Relaxed structures from a DFT study of Sn on Zr's site at the prismatic ⟨a⟩ edge dislocation in Zr (P63/mmc)

They can include metastable forms and reference structures, such as a clean host or a free molecule. Learned potentials proposed many of the starting structures, and made any amorphous part.

The defect in the dipole's cell (SnZr647), relaxed in PBEsol with the first 424 atoms held:
648
Lattice="42.8226 0 0 1.4974 33.2304 0 0 0 10.2462" pbc="T T T"
Zr 32.232 1.549 0.002
Zr 25.672 1.623 0.001
Zr 28.947 1.563 0.002
Zr 35.514 1.585 0.002
Zr 22.397 1.718 0.001
Zr 38.797 1.658 0.001
Zr 19.105 1.843 0.001
Zr 27.325 4.314 0.002
Zr 30.59 4.271 0.002
Zr 33.858 4.281 0.002
Zr 37.131 4.336 0.002
Zr 24.057 4.397 0.002
Zr 40.414 4.427 0.001
Zr 20.778 4.509 0.001
Zr 17.471 4.646 0.001
Zr 28.981 7.032 0.002
Zr 32.212 7.011 0.002
Zr 35.45 7.041 0.002
Zr 25.745 7.098 0.002
Zr 38.702 7.116 0.001
Zr 22.488 7.199 0.002
Zr 41.988 7.227 0.001
Zr 19.185 7.325 0.002
Zr 2.51 7.369 0
Zr 5.886 7.537 -0.001
Zr 15.815 7.493 0.002
Zr 9.193 7.571 0
Zr 12.492 7.559 0
Zr 27.467 9.833 0.002
Zr 30.615 9.784 0.002
Zr 33.768 9.786 0.002
Zr 36.917 9.84 0.002
Zr 24.33 9.92 0.002
Zr 40.05 9.937 0.001
Zr 21.213 10.041 0.002
Zr 43.151 10.082 0
Zr 18.153 10.219 0.001
Zr 3.355 10.304 0
Zr 6.324 10.525 0
Zr 15.158 10.459 0
Zr 9.267 10.57 -0.001
Zr 12.204 10.558 0.001
Zr 29.077 12.608 0.002
Zr 32.178 12.577 0.002
Zr 35.278 12.61 0.002
Zr 25.98 12.685 0.002
Zr 38.373 12.695 0.002
Zr 22.896 12.801 0.002
Zr 41.447 12.831 0.001
Zr 1.659 13.036 0
Zr 19.847 12.976 0.001
Zr 4.687 13.236 0
Zr 16.818 13.181 0.001
Zr 7.727 13.33 0
Zr 10.751 13.344 0
Zr 13.777 13.309 0.001
Zr 30.638 15.406 0.002
Zr 33.693 15.406 0.002
Zr 27.572 15.465 0.002
Zr 36.757 15.468 0.002
Zr 24.507 15.57 0.001
Zr 39.818 15.588 0.002
Zr 21.46 15.733 0.001
Zr 42.86 15.772 0.001
Zr 18.414 15.911 0.001
Zr 3.085 15.954 0
Zr 15.351 16.044 0
Zr 32.156 18.249 0.002
Zr 26.093 18.335 0.001
Zr 29.136 18.255 0.001
Zr 35.175 18.259 0.002
Zr 38.214 18.342 0.002
Zr 23.054 18.491 0.001
Zr 41.251 18.511 0.001
Zr 19.999 18.65 0.001
Zr 27.659 21.09 0.001
Zr 30.646 21.107 0.002
Zr 33.649 21.113 0.002
Zr 36.638 21.099 0.002
Zr 24.653 21.218 0.001
Zr 39.639 21.227 0.002
Zr 21.606 21.376 0
Zr 26.25 23.966 0.001
Zr 29.192 23.987 0.002
Zr 32.144 23.988 0.002
Zr 35.098 23.994 0.003
Zr 38.037 23.979 0.003
Zr 23.232 24.093 0
Zr 25.383 26.79 0
Zr 28.746 26.793 0
Zr 32.094 26.797 0.001
Zr 35.438 26.797 0.002
Zr 38.808 26.79 0.002
Zr 22.065 26.892 0
Zr 27.112 29.431 0.001
Zr 30.425 29.421 0.002
Zr 33.754 29.421 0.002
Zr 37.078 29.42 0.001
Zr 23.828 29.511 0.001
Zr 28.782 32.109 0.001
Zr 32.086 32.084 0.002
Zr 35.396 32.091 0.002
Zr 38.689 32.14 0.002
Zr 25.501 32.178 0.001
Zr 22.217 32.285 0.001
Zr 27.29 0.741 2.563
Zr 30.582 0.717 2.563
Zr 33.878 0.727 2.563
Zr 24.01 0.812 2.562
Zr 37.167 0.782 2.563
Zr 20.722 0.927 2.562
Zr 28.945 3.427 2.563
Zr 32.221 3.416 2.563
Zr 35.497 3.45 2.563
Zr 25.674 3.481 2.563
Zr 38.778 3.525 2.563
Zr 22.4 3.577 2.563
Zr 42.074 3.641 2.563
Zr 19.111 3.702 2.562
Zr 15.829 3.793 2.562
Zr 30.59 6.118 2.563
Zr 33.822 6.127 2.563
Zr 24.126 6.227 2.563
Zr 27.36 6.154 2.563
Zr 37.06 6.177 2.563
Zr 20.871 6.325 2.563
Zr 40.314 6.259 2.563
Zr 0.78 6.364 2.562
Zr 4.149 6.444 2.561
Zr 10.855 6.436 2.562
Zr 14.204 6.439 2.563
Zr 17.565 6.43 2.563
Zr 32.183 8.837 2.564
Zr 25.886 8.916 2.563
Zr 29.029 8.854 2.564
Zr 35.339 8.866 2.564
Zr 38.481 8.937 2.563
Zr 22.765 9.011 2.563
Zr 41.598 9.038 2.562
Zr 19.672 9.122 2.563
Zr 1.852 9.156 2.561
Zr 7.788 9.242 2.561
Zr 10.742 9.245 2.56
Zr 13.693 9.245 2.559
Zr 4.849 9.253 2.56
Zr 16.643 9.253 2.563
Zr 27.494 11.63 2.563
Zr 30.61 11.58 2.564
Zr 33.733 11.583 2.563
Zr 36.851 11.641 2.563
Zr 24.39 11.719 2.563
Zr 39.957 11.738 2.563
Zr 21.299 11.835 2.563
Zr 43.042 11.869 2.562
Zr 3.256 12.031 2.561
Zr 18.245 11.991 2.562
Zr 6.252 12.135 2.561
Zr 9.245 12.12 2.561
Zr 12.247 12.128 2.562
Zr 15.234 12.129 2.562
Zr 32.161 14.324 2.564
Zr 25.983 14.445 2.563
Zr 29.068 14.361 2.563
Zr 35.254 14.362 2.564
Zr 38.341 14.453 2.564
Zr 22.905 14.56 2.562
Zr 41.419 14.58 2.563
Zr 19.847 14.716 2.562
Zr 1.649 14.751 2.562
Zr 4.686 14.91 2.562
Zr 16.806 14.877 2.562
Zr 13.764 14.97 2.562
Zr 30.622 17.101 2.563
Zr 33.682 17.101 2.564
Zr 27.554 17.172 2.563
Zr 36.75 17.173 2.564
Zr 24.488 17.296 2.563
Zr 39.817 17.304 2.563
Zr 21.44 17.472 2.562
Zr 42.862 17.494 2.562
Zr 18.396 17.64 2.562
Zr 29.122 19.912 2.563
Zr 32.146 19.887 2.563
Zr 35.17 19.91 2.563
Zr 26.08 20.024 2.562
Zr 38.212 20.021 2.564
Zr 23.052 20.226 2.562
Zr 41.238 20.234 2.563
Zr 20.008 20.408 2.561
Zr 27.732 22.744 2.562
Zr 30.681 22.669 2.563
Zr 33.617 22.665 2.564
Zr 36.563 22.726 2.563
Zr 24.744 22.982 2.562
Zr 39.538 22.972 2.564
Zr 21.695 23.168 2.561
Zr 27.134 25.717 2.561
Zr 30.45 25.669 2.563
Zr 33.748 25.666 2.564
Zr 37.06 25.709 2.564
Zr 23.76 25.888 2.561
Zr 28.781 28.512 2.563
Zr 32.09 28.497 2.563
Zr 35.4 28.51 2.563
Zr 25.473 28.568 2.562
Zr 38.716 28.563 2.563
Zr 22.161 28.705 2.562
Zr 30.427 31.237 2.563
Zr 33.737 31.235 2.563
Zr 27.125 31.271 2.563
Zr 37.046 31.26 2.563
Zr 23.836 31.37 2.562
Zr 32.232 1.549 5.125
Zr 25.672 1.623 5.125
Zr 28.947 1.563 5.125
Zr 35.515 1.585 5.125
Zr 22.397 1.718 5.124
Zr 38.797 1.658 5.125
Zr 19.105 1.843 5.124
Zr 27.325 4.314 5.125
Zr 30.59 4.271 5.125
Zr 33.857 4.28 5.125
Zr 37.131 4.336 5.125
Zr 24.057 4.397 5.125
Zr 40.414 4.427 5.124
Zr 20.778 4.509 5.124
Zr 17.471 4.646 5.124
Zr 28.981 7.032 5.125
Zr 32.212 7.011 5.125
Zr 35.45 7.041 5.125
Zr 25.745 7.098 5.125
Zr 38.702 7.116 5.125
Zr 22.489 7.199 5.125
Zr 41.988 7.227 5.124
Zr 19.185 7.325 5.125
Zr 2.51 7.369 5.123
Zr 5.886 7.537 5.122
Zr 15.815 7.493 5.125
Zr 9.193 7.571 5.123
Zr 12.492 7.559 5.123
Zr 27.467 9.833 5.125
Zr 30.615 9.784 5.125
Zr 33.768 9.786 5.125
Zr 36.917 9.84 5.125
Zr 24.33 9.92 5.125
Zr 40.05 9.937 5.124
Zr 21.213 10.041 5.125
Zr 43.151 10.082 5.123
Zr 18.153 10.219 5.124
Zr 3.355 10.304 5.123
Zr 6.324 10.525 5.123
Zr 15.158 10.459 5.123
Zr 9.267 10.57 5.123
Zr 12.204 10.558 5.124
Zr 29.077 12.608 5.125
Zr 32.178 12.577 5.125
Zr 35.278 12.609 5.125
Zr 25.98 12.685 5.125
Zr 38.373 12.694 5.125
Zr 22.896 12.801 5.125
Zr 41.447 12.831 5.124
Zr 1.659 13.036 5.123
Zr 19.847 12.975 5.125
Zr 4.687 13.236 5.123
Zr 16.818 13.181 5.124
Zr 7.727 13.33 5.123
Zr 10.75 13.344 5.123
Zr 13.776 13.309 5.124
Zr 30.638 15.406 5.125
Zr 33.693 15.406 5.125
Zr 27.572 15.465 5.125
Zr 36.757 15.468 5.125
Zr 24.507 15.57 5.124
Zr 39.818 15.588 5.125
Zr 21.46 15.733 5.124
Zr 42.86 15.772 5.124
Zr 18.414 15.911 5.124
Zr 3.085 15.954 5.123
Zr 15.351 16.044 5.124
Zr 32.156 18.248 5.125
Zr 26.093 18.335 5.124
Zr 29.136 18.255 5.125
Zr 35.175 18.259 5.125
Zr 38.214 18.342 5.125
Zr 23.054 18.491 5.124
Zr 41.251 18.511 5.124
Zr 19.999 18.65 5.124
Zr 27.658 21.09 5.124
Zr 30.646 21.107 5.125
Zr 33.649 21.112 5.125
Zr 36.638 21.099 5.125
Zr 24.653 21.218 5.124
Zr 39.639 21.227 5.125
Zr 21.606 21.376 5.123
Zr 26.25 23.966 5.124
Zr 29.192 23.987 5.125
Zr 32.144 23.988 5.126
Zr 35.098 23.993 5.126
Zr 38.036 23.979 5.126
Zr 23.232 24.093 5.123
Zr 25.383 26.79 5.123
Zr 28.746 26.793 5.123
Zr 32.094 26.797 5.125
Zr 35.438 26.797 5.125
Zr 38.808 26.79 5.125
Zr 22.065 26.892 5.123
Zr 27.111 29.431 5.124
Zr 30.425 29.421 5.125
Zr 33.754 29.421 5.125
Zr 37.078 29.42 5.124
Zr 23.828 29.511 5.124
Zr 28.782 32.109 5.125
Zr 32.086 32.084 5.125
Zr 35.396 32.091 5.125
Zr 38.689 32.14 5.125
Zr 25.501 32.178 5.124
Zr 22.217 32.285 5.124
Zr 27.29 0.741 7.686
Zr 30.582 0.717 7.686
Zr 33.878 0.727 7.686
Zr 24.01 0.812 7.685
Zr 37.167 0.782 7.686
Zr 20.722 0.927 7.685
Zr 28.945 3.427 7.686
Zr 32.221 3.416 7.686
Zr 35.497 3.45 7.686
Zr 25.674 3.481 7.686
Zr 38.778 3.526 7.686
Zr 22.4 3.577 7.686
Zr 42.074 3.641 7.686
Zr 19.111 3.702 7.685
Zr 15.829 3.793 7.685
Zr 30.59 6.118 7.686
Zr 33.822 6.127 7.686
Zr 24.126 6.227 7.686
Zr 27.36 6.154 7.686
Zr 37.06 6.177 7.686
Zr 20.871 6.325 7.686
Zr 40.314 6.259 7.686
Zr 0.78 6.364 7.685
Zr 4.149 6.444 7.684
Zr 10.855 6.436 7.685
Zr 14.203 6.439 7.686
Zr 17.565 6.43 7.686
Zr 32.183 8.837 7.687
Zr 25.886 8.916 7.686
Zr 29.029 8.854 7.687
Zr 35.339 8.866 7.687
Zr 38.481 8.937 7.686
Zr 22.765 9.011 7.686
Zr 41.598 9.038 7.685
Zr 19.672 9.122 7.686
Zr 1.852 9.156 7.684
Zr 7.788 9.242 7.684
Zr 10.742 9.245 7.683
Zr 13.693 9.245 7.682
Zr 4.849 9.253 7.683
Zr 16.643 9.253 7.686
Zr 27.495 11.63 7.686
Zr 30.61 11.58 7.687
Zr 33.733 11.583 7.687
Zr 36.851 11.641 7.686
Zr 24.39 11.719 7.686
Zr 39.957 11.738 7.686
Zr 21.299 11.835 7.686
Zr 43.042 11.869 7.685
Zr 3.256 12.031 7.684
Zr 18.245 11.991 7.685
Zr 6.252 12.135 7.684
Zr 9.245 12.12 7.684
Zr 12.247 12.129 7.685
Zr 15.234 12.129 7.685
Zr 32.161 14.324 7.687
Zr 25.983 14.445 7.686
Zr 29.068 14.36 7.687
Zr 35.254 14.362 7.687
Zr 38.341 14.453 7.687
Zr 22.905 14.56 7.686
Zr 41.419 14.58 7.686
Zr 19.847 14.716 7.685
Zr 1.649 14.751 7.685
Zr 4.686 14.91 7.685
Zr 16.806 14.877 7.685
Zr 13.764 14.969 7.685
Zr 30.622 17.101 7.686
Zr 33.682 17.101 7.687
Zr 27.554 17.172 7.686
Zr 36.75 17.173 7.687
Zr 24.488 17.296 7.686
Zr 39.817 17.304 7.686
Zr 21.44 17.472 7.685
Zr 42.862 17.494 7.685
Zr 18.396 17.64 7.685
Zr 29.122 19.912 7.686
Zr 32.146 19.887 7.686
Zr 35.17 19.909 7.687
Zr 26.08 20.024 7.685
Zr 38.212 20.021 7.687
Zr 23.052 20.226 7.685
Zr 41.238 20.234 7.686
Zr 20.008 20.408 7.684
Zr 27.732 22.744 7.686
Zr 30.681 22.669 7.686
Zr 33.617 22.665 7.686
Zr 36.563 22.726 7.686
Zr 24.745 22.982 7.685
Zr 39.538 22.973 7.687
Zr 21.695 23.168 7.684
Zr 27.134 25.717 7.684
Zr 30.45 25.669 7.686
Zr 33.748 25.666 7.687
Zr 37.06 25.709 7.687
Zr 23.76 25.888 7.684
Zr 28.781 28.512 7.686
Zr 32.09 28.497 7.686
Zr 35.4 28.51 7.686
Zr 25.473 28.568 7.685
Zr 38.716 28.563 7.686
Zr 22.161 28.705 7.685
Zr 30.427 31.237 7.686
Zr 33.737 31.235 7.686
Zr 27.125 31.271 7.686
Zr 37.046 31.26 7.686
Zr 23.836 31.37 7.685
Zr 42.095 1.772 0.001
Zr 2.599 1.899 0.001
Zr 5.903 1.97 0.001
Zr 9.201 1.989 0
Zr 12.509 1.985 0
Zr 15.815 1.953 0.001
Zr 0.897 4.549 0.001
Zr 4.235 4.678 0
Zr 7.544 4.725 0
Zr 10.848 4.732 0
Zr 14.158 4.712 0.001
Zr 6.152 16.073 0
Zr 9.221 16.13 0
Zr 12.284 16.121 0
Zr 1.487 18.68 0
Zr 4.57 18.804 0
Zr 16.922 18.774 0.001
Zr 7.652 18.871 0
Zr 10.75 18.897 0
Zr 13.835 18.867 0
Zr 42.685 21.388 0.001
Zr 2.955 21.519 0.001
Zr 18.52 21.496 0
Zr 6.074 21.62 0.001
Zr 9.181 21.629 0.001
Zr 15.415 21.595 0
Zr 12.293 21.66 0.001
Zr 41.051 24.098 0.002
Zr 1.319 24.21 0.001
Zr 20.143 24.204 0
Zr 4.446 24.314 0.001
Zr 17.025 24.3 0
Zr 7.583 24.395 0.001
Zr 10.737 24.413 0
Zr 13.881 24.375 0.001
Zr 42.17 26.887 0.002
Zr 2.634 26.99 0.001
Zr 18.799 26.992 0
Zr 5.883 27.062 0.001
Zr 9.111 27.11 0.001
Zr 12.332 27.102 0.001
Zr 15.56 27.068 0.001
Zr 40.375 29.477 0.001
Zr 20.541 29.637 0.001
Zr 43.683 29.616 0.001
Zr 4.137 29.733 0.001
Zr 17.272 29.74 0.001
Zr 7.45 29.778 0
Zr 10.708 29.802 0.001
Zr 14.019 29.81 0
Zr 41.978 32.235 0.002
Zr 2.468 32.377 0.001
Zr 5.777 32.447 0.001
Zr 18.935 32.407 0.001
Zr 9.064 32.487 0.001
Zr 12.354 32.495 0
Zr 15.657 32.492 0.001
Zr 9.153 23.402 2.54
Zr 5.771 28.926 2.541
Zr 12.384 28.974 2.54
Zr 40.463 0.886 2.563
Zr 0.954 1.024 2.563
Zr 17.438 1.041 2.562
Zr 4.255 1.096 2.561
Zr 7.547 1.125 2.565
Zr 10.852 1.136 2.56
Zr 14.162 1.12 2.563
Zr 2.568 3.769 2.562
Zr 5.871 3.804 2.563
Zr 9.19 3.801 2.563
Zr 12.515 3.807 2.562
Zr 7.513 6.432 2.562
Zr 7.721 14.976 2.562
Zr 10.741 14.982 2.562
Zr 3.084 17.673 2.562
Zr 6.144 17.772 2.562
Zr 9.209 17.821 2.561
Zr 12.268 17.815 2.562
Zr 15.333 17.758 2.562
Zr 1.462 20.436 2.564
Zr 16.924 20.538 2.562
Zr 4.54 20.566 2.56
Zr 7.629 20.61 2.559
Zr 10.736 20.633 2.558
Zr 13.829 20.625 2.559
Zr 42.583 23.182 2.564
Zr 2.875 23.323 2.564
Zr 18.58 23.297 2.562
Zr 6.02 23.42 2.567
Zr 15.439 23.395 2.563
Zr 12.284 23.458 2.567
Zr 40.448 25.892 2.563
Zr 20.447 26.014 2.561
Zr 43.785 26.023 2.561
Zr 4.252 26.142 2.565
Zr 17.18 26.117 2.56
Zr 7.505 26.223 2.573
Zr 10.686 26.241 2.574
Zr 13.93 26.202 2.566
Zr 42.046 28.704 2.563
Zr 2.507 28.826 2.56
Zr 18.886 28.819 2.562
Zr 9.077 28.943 2.56
Zr 15.631 28.909 2.559
Zr 40.348 31.346 2.563
Zr 20.543 31.496 2.562
Zr 43.661 31.488 2.561
Zr 4.124 31.599 2.56
Zr 7.42 31.636 2.562
Zr 17.273 31.599 2.561
Zr 10.71 31.66 2.564
Zr 14.01 31.671 2.56
Zr 42.096 1.771 5.124
Zr 2.601 1.897 5.124
Zr 5.903 1.962 5.124
Zr 9.201 1.98 5.123
Zr 12.507 1.983 5.123
Zr 15.815 1.952 5.124
Zr 0.897 4.548 5.124
Zr 4.234 4.677 5.123
Zr 7.544 4.721 5.123
Zr 10.849 4.73 5.123
Zr 14.158 4.71 5.124
Zr 6.152 16.075 5.123
Zr 9.221 16.133 5.123
Zr 12.284 16.124 5.123
Zr 1.488 18.682 5.123
Zr 4.57 18.807 5.123
Zr 16.922 18.775 5.124
Zr 7.655 18.874 5.123
Zr 10.747 18.901 5.123
Zr 13.835 18.87 5.123
Zr 42.688 21.391 5.125
Zr 2.964 21.524 5.124
Zr 18.517 21.499 5.123
Zr 6.074 21.609 5.123
Zr 9.183 21.641 5.124
Zr 12.291 21.65 5.123
Zr 15.406 21.599 5.123
Zr 41.05 24.099 5.125
Zr 1.323 24.217 5.124
Zr 20.142 24.205 5.123
Zr 4.459 24.329 5.124
Zr 17.019 24.306 5.123
Zr 7.631 24.397 5.125
Zr 10.687 24.421 5.124
Zr 13.863 24.385 5.124
Zr 42.17 26.886 5.125
Zr 2.622 26.993 5.124
Zr 18.8 26.991 5.123
Zr 5.908 27.092 5.123
Sn 9.101 27.13 5.123
Zr 12.297 27.136 5.124
Zr 15.57 27.071 5.124
Zr 40.377 29.477 5.124
Zr 20.539 29.637 5.124
Zr 43.684 29.618 5.124
Zr 4.146 29.724 5.124
Zr 7.424 29.747 5.123
Zr 17.269 29.743 5.123
Zr 10.733 29.766 5.123
Zr 14.006 29.799 5.123
Zr 41.981 32.235 5.125
Zr 2.47 32.37 5.124
Zr 18.932 32.407 5.124
Zr 5.773 32.452 5.123
Zr 9.063 32.467 5.123
Zr 12.359 32.501 5.123
Zr 15.655 32.485 5.124
Zr 40.464 0.887 7.686
Zr 0.954 1.024 7.685
Zr 17.438 1.041 7.685
Zr 4.255 1.095 7.686
Zr 7.548 1.125 7.682
Zr 10.852 1.135 7.686
Zr 14.162 1.12 7.684
Zr 2.568 3.769 7.685
Zr 5.871 3.804 7.684
Zr 9.19 3.801 7.684
Zr 12.515 3.807 7.685
Zr 7.513 6.432 7.683
Zr 7.721 14.976 7.685
Zr 10.741 14.982 7.684
Zr 3.084 17.673 7.684
Zr 6.144 17.771 7.685
Zr 9.209 17.821 7.686
Zr 12.268 17.814 7.685
Zr 15.333 17.758 7.685
Zr 1.461 20.436 7.684
Zr 16.925 20.538 7.684
Zr 4.539 20.566 7.687
Zr 7.629 20.61 7.688
Zr 10.736 20.633 7.689
Zr 13.829 20.625 7.687
Zr 42.583 23.183 7.686
Zr 2.875 23.323 7.683
Zr 18.58 23.297 7.684
Zr 6.019 23.419 7.68
Zr 9.153 23.402 7.708
Zr 15.44 23.395 7.683
Zr 12.285 23.457 7.68
Zr 40.448 25.892 7.687
Zr 20.447 26.014 7.684
Zr 43.786 26.023 7.688
Zr 4.252 26.142 7.683
Zr 17.181 26.117 7.686
Zr 7.504 26.225 7.674
Zr 10.685 26.242 7.67
Zr 13.93 26.203 7.681
Zr 42.046 28.704 7.686
Zr 2.507 28.826 7.689
Zr 18.886 28.819 7.684
Zr 5.77 28.926 7.706
Zr 9.078 28.943 7.686
Zr 15.632 28.909 7.687
Zr 12.383 28.974 7.707
Zr 40.348 31.347 7.686
Zr 20.543 31.496 7.685
Zr 43.661 31.489 7.687
Zr 4.124 31.599 7.687
Zr 7.421 31.636 7.684
Zr 17.273 31.599 7.687
Zr 10.71 31.66 7.683
Zr 14.01 31.671 7.687

The defect in the perfect supercell (SnZr255), relaxed in PBEsol with the first 38 atoms held:
256
Lattice="25.4644 0 0 12.7322 22.0528 0 0 0 10.2462" pbc="T T T"
Zr 12.732 1.838 0
Zr 12.732 7.351 0
Zr 11.141 10.108 0
Zr 14.324 10.108 0
Zr 19.098 12.864 0
Zr 31.83 12.864 0
Zr 23.873 15.621 0
Zr 27.056 15.621 0
Zr 25.464 18.377 0
Zr 12.732 3.676 2.562
Zr 12.732 9.189 2.562
Zr 7.958 11.945 2.562
Zr 17.507 11.945 2.562
Zr 22.281 14.702 2.562
Zr 25.464 14.702 2.562
Zr 28.648 14.702 2.562
Zr 23.873 17.459 2.562
Zr 27.056 17.459 2.562
Zr 25.464 20.215 2.562
Zr 12.732 1.838 5.123
Zr 12.732 7.351 5.123
Zr 11.141 10.108 5.123
Zr 14.324 10.108 5.123
Zr 19.098 12.864 5.123
Zr 31.83 12.864 5.123
Zr 23.873 15.621 5.123
Zr 27.056 15.621 5.123
Zr 25.464 18.377 5.123
Zr 12.732 3.676 7.685
Zr 12.732 9.189 7.685
Zr 7.958 11.945 7.685
Zr 17.507 11.945 7.685
Zr 22.281 14.702 7.685
Zr 25.464 14.702 7.685
Zr 28.648 14.702 7.685
Zr 23.873 17.459 7.685
Zr 27.056 17.459 7.685
Zr 25.464 20.215 7.685
Zr 6.36 1.842 0
Zr 9.541 1.838 0.001
Zr 15.924 1.838 0
Zr 19.105 1.843 0
Sn 25.464 1.838 0
Zr 3.142 1.869 0.003
Zr 23.868 4.543 0
Zr 27.063 4.544 0.004
Zr 4.783 4.599 0.001
Zr 7.962 4.599 0.001
Zr 11.142 4.593 0.001
Zr 14.324 4.594 0
Zr 17.505 4.6 0.001
Zr 20.683 4.6 0.001
Zr 22.282 7.342 0.001
Zr 25.465 7.319 0.001
Zr 28.648 7.344 0
Zr 6.372 7.352 0.001
Zr 9.551 7.352 0.001
Zr 15.914 7.352 0
Zr 19.094 7.353 0
Zr 7.958 10.11 0.001
Zr 17.508 10.109 0.001
Zr 20.695 10.101 0
Zr 23.875 10.096 0
Zr 27.055 10.097 0
Zr 30.235 10.101 0.001
Zr 9.548 12.865 0
Zr 12.733 12.863 0
Zr 15.918 12.864 0
Zr 22.282 12.862 0
Zr 25.465 12.861 0
Zr 28.647 12.862 0.001
Zr 11.144 15.616 0
Zr 14.323 15.616 0
Zr 17.504 15.628 0
Zr 20.688 15.623 0
Zr 30.243 15.624 0
Zr 33.427 15.628 0
Zr 12.733 18.368 0
Zr 15.908 18.382 0.001
Zr 19.09 18.385 0
Zr 22.279 18.379 0
Zr 28.651 18.38 0
Zr 31.841 18.386 0.001
Zr 35.022 18.381 0
Zr 17.48 21.15 0.001
Zr 20.68 21.138 0
Zr 23.871 21.135 0.001
Zr 27.06 21.135 0
Zr 30.251 21.139 0.001
Zr 14.277 21.154 0
Zr 33.451 21.151 -0.001
Zr 23.897 0.932 2.549
Zr 1.564 0.93 2.551
Zr 4.754 0.929 2.56
Zr 7.949 0.918 2.563
Zr 11.137 0.918 2.562
Zr 14.325 0.919 2.562
Zr 17.514 0.918 2.564
Zr 20.709 0.93 2.557
Zr 25.461 3.645 2.552
Zr 3.216 3.695 2.589
Zr 6.382 3.68 2.564
Zr 9.553 3.676 2.562
Zr 15.911 3.676 2.561
Zr 19.081 3.681 2.565
Zr 22.245 3.698 2.586
Zr 4.787 6.444 2.564
Zr 7.961 6.434 2.564
Zr 11.14 6.432 2.562
Zr 14.322 6.432 2.561
Zr 17.501 6.436 2.563
Zr 20.675 6.444 2.564
Zr 23.872 6.41 2.558
Zr 27.054 6.409 2.56
Zr 6.369 9.192 2.562
Zr 9.549 9.189 2.561
Zr 15.914 9.189 2.561
Zr 19.095 9.193 2.561
Zr 22.285 9.181 2.564
Zr 25.464 9.176 2.559
Zr 28.642 9.182 2.563
Zr 11.14 11.944 2.561
Zr 14.324 11.944 2.561
Zr 20.691 11.943 2.562
Zr 23.873 11.939 2.561
Zr 27.053 11.94 2.561
Zr 30.237 11.942 2.562
Zr 9.548 14.697 2.561
Zr 12.732 14.695 2.563
Zr 15.917 14.697 2.561
Zr 19.097 14.704 2.562
Zr 31.831 14.704 2.562
Zr 11.137 17.441 2.564
Zr 14.327 17.44 2.564
Zr 17.502 17.465 2.564
Zr 20.685 17.462 2.561
Zr 30.243 17.462 2.562
Zr 33.425 17.465 2.564
Zr 12.733 20.172 2.586
Zr 15.896 20.225 2.558
Zr 19.087 20.221 2.56
Zr 22.275 20.216 2.561
Zr 28.653 20.217 2.562
Zr 31.84 20.221 2.56
Zr 35.032 20.226 2.558
Zr 3.169 1.832 5.126
Zr 6.351 1.839 5.124
Zr 9.543 1.838 5.124
Zr 15.922 1.839 5.123
Zr 19.114 1.84 5.123
Zr 22.296 1.833 5.121
Zr 25.464 1.837 5.124
Zr 4.796 4.607 5.123
Zr 7.966 4.595 5.123
Zr 11.143 4.593 5.124
Zr 14.323 4.594 5.123
Zr 17.5 4.596 5.124
Zr 20.669 4.607 5.125
Zr 23.886 4.587 5.123
Zr 27.044 4.586 5.127
Zr 22.288 7.337 5.123
Zr 25.465 7.338 5.123
Zr 28.641 7.337 5.123
Zr 6.371 7.358 5.123
Zr 9.553 7.354 5.123
Zr 15.912 7.354 5.123
Zr 19.095 7.359 5.123
Zr 7.958 10.11 5.124
Zr 17.507 10.11 5.123
Zr 20.693 10.103 5.123
Zr 23.877 10.104 5.123
Zr 27.053 10.105 5.123
Zr 30.237 10.102 5.124
Zr 9.548 12.864 5.123
Zr 12.733 12.86 5.123
Zr 15.918 12.863 5.123
Zr 22.282 12.863 5.123
Zr 25.464 12.865 5.124
Zr 28.647 12.863 5.123
Zr 11.139 15.614 5.124
Zr 14.329 15.614 5.123
Zr 17.504 15.626 5.123
Zr 20.689 15.622 5.123
Zr 30.241 15.624 5.123
Zr 33.427 15.626 5.123
Zr 12.733 18.353 5.124
Zr 15.907 18.39 5.123
Zr 19.097 18.383 5.123
Zr 22.282 18.377 5.124
Zr 28.648 18.378 5.123
Zr 31.834 18.383 5.124
Zr 35.023 18.39 5.123
Zr 14.324 21.149 5.123
Zr 17.496 21.141 5.124
Zr 20.686 21.133 5.123
Zr 23.871 21.134 5.123
Zr 27.059 21.134 5.123
Zr 30.245 21.134 5.124
Zr 33.436 21.142 5.123
Zr 36.608 21.149 5.123
Zr 1.567 0.935 7.696
Zr 4.754 0.93 7.69
Zr 7.948 0.918 7.683
Zr 11.137 0.919 7.685
Zr 14.325 0.919 7.684
Zr 17.513 0.918 7.683
Zr 20.708 0.93 7.688
Zr 23.897 0.934 7.697
Zr 25.466 3.647 7.696
Zr 3.221 3.697 7.662
Zr 6.383 3.681 7.683
Zr 9.553 3.676 7.686
Zr 15.91 3.676 7.685
Zr 19.08 3.68 7.684
Zr 22.246 3.696 7.66
Zr 4.787 6.444 7.683
Zr 7.962 6.435 7.683
Zr 11.14 6.432 7.685
Zr 14.322 6.432 7.685
Zr 17.501 6.435 7.683
Zr 20.675 6.443 7.683
Zr 23.873 6.41 7.689
Zr 27.055 6.409 7.69
Zr 6.369 9.192 7.686
Zr 9.549 9.189 7.685
Zr 15.914 9.189 7.685
Zr 19.095 9.193 7.686
Zr 22.285 9.181 7.683
Zr 25.464 9.176 7.687
Zr 28.642 9.182 7.683
Zr 11.14 11.944 7.685
Zr 14.324 11.944 7.685
Zr 20.691 11.943 7.685
Zr 23.873 11.939 7.685
Zr 27.054 11.94 7.686
Zr 30.237 11.942 7.685
Zr 9.547 14.697 7.685
Zr 12.732 14.695 7.684
Zr 15.917 14.697 7.686
Zr 19.097 14.704 7.685
Zr 31.832 14.703 7.684
Zr 11.136 17.441 7.683
Zr 14.326 17.441 7.683
Zr 17.502 17.466 7.683
Zr 20.685 17.462 7.685
Zr 30.243 17.463 7.686
Zr 33.425 17.465 7.683
Zr 12.732 20.174 7.66
Zr 15.896 20.227 7.689
Zr 19.087 20.221 7.687
Zr 22.275 20.216 7.686
Zr 28.653 20.216 7.686
Zr 31.841 20.221 7.687
Zr 35.032 20.225 7.688
Zr 22.322 1.87 10.244
Zr 36.654 21.154 10.245
